We ran SevenNet-0 (machine-learned potential) on GaI3O9 (P63) and found that its formation energy per atom is -0.7 eV/atom.

We ran DFT-LDA on Mn6AlSi (Pm-3) (fixed Mo6AlSi cell) and found that its net magnetic moment μ is 2.1 μB/atom.

When Dy2NiAs2 (P63/mmc) is calculated with DFT (PBE), the atomic volume is 21 Å^3/atom.

When Zr6NiZn (Pm-3) is calculated with PET-OMat-S (machine-learned potential), the atomic volume is 20 Å^3/atom.

We ran r2SCAN meta-GGA on Rb2MnGe2O6 (C2221) and found that its highest spin moment of any atom is 4.470 μB.

We ran DFT (PBEsol) on PtCuSn2 (P-3m1) ((0001) plane strained biaxially by -0.8%) and found that its lattice constant a is 4.095 Å, its lattice constant c is 5.249 Å, its ρ is 10.80 g/cm3, its average nearest-neighbor distance is 2.660 Å, its minimum first-shell coordination distance d_min of Cu is 2.625 Å and its distance from Cu to its farthest first-shell neighbor is 2.696 Å.

We ran r2SCAN meta-GGA on Ba4WMn3O12 (Im-3m) and found that its net magnetic moment μ is 0.6 μB/atom.

We ran DFT (PBEsol) on W5Ir (Cmmm) (at 7.5 GPa) (remark: doubtful) and found that its lattice parameter b is 12.95 Å.

We ran DFT (PBE) on a free-standing 2D crystal of WS2 and found that its average nearest-neighbor distance is 2.428 Å, its vertical height h between the lowest and highest atoms is 3.488 Å, its lattice constant a is 3.202 Å, its lattice parameter b is 5.727 Å and its average distance from the W site to its 8 nearest neighbors is 2.535 Å.

We ran PET-OMat-S (machine-learned potential) on HfRu2N3 (P-3m1) and found that its bulk modulus B is 294 GPa.

When Ir2CoNi5Si8 (Pm) is calculated with MACE-MPA-0 (machine-learned potential), the bulk modulus B is 172 GPa.

When Pt3PdFe3 (R3) is calculated with PET-OMat-S (machine-learned potential), the atomic volume is 14 Å^3/atom.

We ran DFT-LDA on Mg4Se3S (Pm-3m) and found that its atomic volume is 19 Å^3/atom.

We ran DFT (PBE) on a sheet of GeSe (on the lattice of GeS) (remark: doubtful: it relaxed to a cell whose proportions differ from the given one's by over 8%) and found that its IP is 4.1 eV.

We ran PBE+D3(BJ) on Ga4Se3S (P-6m2) and found that its average nearest-neighbor distance is 2.435 Å, its lattice constant a is 3.727 Å and its average distance from the Ga site to its 4 nearest neighbors is 2.443 Å.

We ran DFT (PBE) on Si4Ge3C (P-43m) (-1.5% [111] uniaxial strain) and found that its atomic volume is 18 Å^3/atom.